Mo4Ta2Ti (C2/m) / DFT-r2SCAN / mean distance from the Mo site to its 14 nearest neighbours 2.942 Å
Mo16AgAu (C2/m) / DFT-r2SCAN / mean distance from the Mo site to its 14 nearest neighbours 2.921 Å